crystal; case; method; remark; defect-induced change in the 3d binding energy of one indium atom 3.5 Å from the center of the defect (initial-state model, relative to the perfect crystal) [eV]; defect-induced change in the 3d binding energy of one indium atom 4.2 Å from the center of the defect (initial-state model, relative to the perfect crystal) [eV]
cubic In2O3; arsenic atom occupying an oxygen lattice site (As_O), charge state +1; DFT (r2SCAN); such values missed their lab check, which had only other elements; 0.24; 0.65